Simulation summary

When a surface Al atom (bonded to 3 N, and to I of the adsorbate; level with the adsorbate-free surface's top heavy atom) beside intact adsorbed SiH2I2 on clean AlN(10-10) (1.08 nm⁻² coverage) is calculated with PBEsol ΔSCF on r2SCAN+rVV10 geometries (remark: its lab check passed, but had no case like this; at best metastable, as a reacted form is lower), the ΔBE(Al 2p3/2) vs. the substrate peak is 0.40 eV.